Zr4PdAu [P4/mmm, #123] was studied in DFT-r2SCAN, where its mean atomic volume equals 20.6 Å³/atom. Cu3Au-type Cu3Pt was studied in DFT-HSE06, where its mean atomic volume equals 12.8 Å³/atom.